Calculated properties

[GGA-PBEsol] monoclinic CoPdNi₄ in P2/m: volume per atom = 11 Å³ per atom
[PBEsol+DMFT] ZrRhBi in F-43m, -2% biaxial strain in the (001) plane: highest long-lived on-site d-electron moment in the paramagnetic (PM) phase = 0.003 μ_B, largest instantaneous d-shell moment m_inst = 1.159 μ_B
[PBEsol+DMFT] tetragonal Rh₂CoAl₃ in P4/mmm: highest long-lived on-site d-electron moment in the paramagnetic (PM) phase = 0.253 μ_B, largest instantaneous d-shell moment m_inst = 1.356 μ_B, quasiparticle mass enhancement factor m*/m_b = 1.421
[vdW-DF3-opt1] trigonal Mg₃Zn₃Se₅Te in P3m1: calculated min. direct gap = 0.664 eV
[N12-SX] monoclinic Rb₄HClBr₂ in P2/m: calculated min. direct gap = 4.683 eV
[LDA] orthorhombic MnIr₂ in Cmmm: magnetization M = 0.2 μB per atom
[DD-RSH-CAM] NaSrLaBr6 in P3: calculated bandgap = 6.4 eV
[HSE06] trigonal CdTiSeO₆ in P312, using the CdTiTeO₆ cell parameters (remark: without LO-TO splitting): highest phonon wavenumber at q = 0 (without LO–TO splitting) = 684 cm-1
[MACE-MPA-0 (machine-learned potential)] RbIrS2 in R-3m: lowest optical-branch frequency at the BZ center (negative for an imaginary mode) = -42.93 cm-1
[LDA] Au5Sn in R32, +1.5% uniaxial strain along [0001] (remark: without LO-TO splitting): highest phonon wavenumber at q = 0 (without LO–TO splitting) = 155 cm-1
[GGA-PBEsol] monoclinic Na₂AcYTe₄ in P2/m: volume per atom = 33 Å³ per atom
[r²SCAN+D3(BJ)] monoclinic SbS₂ in C2/m: volume per atom = 24 Å³ per atom
[r²SCAN] monoclinic Te₃SeO₁₂ in P2: m_h* (harmonic average over directions) = 2.568 m_0, maximum zone-centre vibrational frequency of the computational cell = 829.7 cm-1, ΔE_mix vs. Pnna TeO₃ and Pnna SeO₃ = 8.289 meV per atom
[r²SCAN] GeSi3O8 in Cmmm: modulus of rigidity (Hill average) = 203.8 GPa, Young's modulus (Voigt–Reuss–Hill average) = 497.2 GPa, Voigt-Reuss-Hill Poisson ratio ν_VRH = 0.220, polycrystalline longitudinal sound velocity = 10.85 km s⁻¹, polycrystalline transverse sound velocity = 6.498 km s⁻¹
[MACE-MPA-0 (machine-learned potential)] rhombohedral RbCd₄P₂As in R3̄m, +0.5% (0001) biaxial strain (remark: without LO-TO splitting): highest phonon wavenumber at q = 0 (without LO–TO splitting) = 242 cm-1
[PET-MAD-S 1.6 (machine-learned potential)] monoclinic Ga₆SbAs₅ in Cm: volume per atom = 24 Å³ per atom
[r²SCAN] rhombohedral Mg₂NiAg₃ in R3̄m (remark: without LO-TO splitting): highest phonon wavenumber at q = 0 (without LO–TO splitting) = 278 cm-1
[SevenNet-l3i5+D3(BJ) (machine-learned potential)] alpha-MgCl2 in R-3m, +1.8% shear strain between [1-100] and [11-20]: lowest optical-branch frequency at the BZ center (negative for an imaginary mode) = 151.8 cm-1
[r²SCAN+rVV10] orthorhombic ScCoNi₂B₂ in Cccm: volume per atom = 10 Å³ per atom
[revM06] indium nitride (InN): calculated min. direct gap = 2.249 eV; vs experiment: band gap = 0.7 eV (approximate)
[HSE06] orthorhombic Rb₂TlNO₄ in Imm2: calculated bandgap = 4.3 eV
[mBEEF] B2 nickel monoaluminide in Pm3̄m, +1% strain applied along the [110] axis: density of states N(E) averaged over approximately E_F ± 0.2 eV = 0.396 states/eV per atom, mean carrier speed at the Fermi energy = 7.315 10⁵ m/s, strain energy = 1.129 meV per atom, uniaxial normal stress (compression negative) = 2.999 GPa
[r²SCAN] CaNi2As2 in P-3m1: (ρλ)_c = 21.91 10⁻¹⁶ Ω m²
[r²SCAN+D4] tetragonal Mg₂AgInSe₄ in I4̄2m, 2 GPa: average high-frequency dielectric constant = 5.603, long-wavelength index of refraction (isotropic average) = 2.367
[WC] TiAg2Au in I4/mmm: heat of formation = -0.1 eV/atom
[PET-OMAD-S (machine-learned potential)] tetragonal BaSr₂Zn in P4mm: bulk modulus = 15 GPa
[r²SCAN] CuO in P42/mmc, +1.2% uniaxial strain along [001]: phonon contribution to the basal-plane electrical resistivity at 300 K = 48.16 μΩ cm, phonon contribution to the c-axis resistivity at 300 K = 23.05 μΩ cm, λ_e-ph = 0.451, electron MFP at 300 K = 3.551 nm
[LDA] tetragonal AgGa₂PTe₂ in I4̄m2: volume per atom = 26 Å³ per atom
[HSE06] tetragonal Al₆PAs₅ in P4̄m2: calculated min. direct gap = 2.117 eV
[HSE06] trigonal CsRb₂I₃ in P3̄m1: heat of formation = -1.7 eV/atom
[vdW-DF-cx] Fe3CoNi in Cmcm: density of states N(E) averaged over approximately E_F ± 0.4 eV = 1.159 states/eV per atom, spin polarization around the Fermi energy = -33.49 %, largest single-site spin moment (m_max) = 2.529 μ_B
[WC] cadmoselite (cadmium selenide), [112̄0] axis strained by -2.25%, remaining dimensions unchanged: strain energy = 3.373 meV per atom, uniaxial normal stress (compression negative) = -1.699 GPa